{"compound": "theta-aluminium oxide", "system": "V_O-V_O, charge +1, spin 1/2, on the O site with 3 Al at a mean 1.83 Å and the O site with 3 Al at a mean 1.79 Å, about C1 symmetry, nucleus: Al with 5 O at 1.84 to 1.98 Å, 3.32 Å from the atom with the most spin", "method": "PBEsol on HSE06 geometries", "remark": "this charge is never the stable one", "quadrupole coupling constant CQ(²⁷Al) [MHz]": 8.26, "atomic spin population (Voronoi partitioning) [electrons]": 0.130}
{"compound": "aluminium nitride (AlN)", "system": "Y_Al-Hf_Al, charge 0, spin 1/2, about C1 symmetry, nucleus: Al with 4 N at 1.86 to 1.90 Å, 3.14 Å from the atom with the most spin", "method": "DD-PBE0 on HSE06 geometries", "quadrupole coupling constant CQ(²⁷Al) [MHz]": -3.57, "atomic spin population (Voronoi partitioning) [electrons]": 0.005}